| Crystal | Space group | System | Functional | Average distance from Ca to the nearest atom [Å] |
|---|---|---|---|---|
| orthorhombic Eu2Ca2As2O | #35 | 2/2 superlattice | DFT-PBEsol | 2.455 |